First-principles data

At the DFT (r2SCAN) level, MgY [Pm3̄m, No. 221] (at the lattice parameters of MgLa) shows a mean distance to the nearest neighbour of 3.449 Å and a mean distance from the Y site to its 8 nearest neighbours of 3.449 Å.
At the DFT (r2SCAN) level, Mo₂RhAl [P4/mmm, No. 123] (at the lattice parameters of Mo₂RhCo) shows a mean distance to the nearest neighbour of 2.674 Å and a mean distance from the Al site to its 12 nearest neighbours of 2.675 Å.